Computed values

| compound | symmetry | method | remark | energy of mixing from SrPd2Bi and SrPd2Sb in the Pmmn structure [meV/atom] |
|---|---|---|---|---|
| orthorhombic Sr₄Pd₈Bi₃Sb | Fmm2 | vdW-DF-C09 | doubtful: it includes the strain energy of another functional's geometry | 0.746 |
| monoclinic Sr₂Pd₄BiSb | C2/c | HSE | doubtful: it includes the strain energy of another functional's geometry | -2.940 |